Computed values

| formula | space group | theory | remark | energy of mixing from Ga2Se5 and Ga2S5 in the I4/m structure [meV/atom] |
|---|---|---|---|---|
| Ga$_2$SeS$_4$ | I4/m | rev-vdW-DF2 | doubtful: it includes the strain energy of another functional's geometry | -72.62 |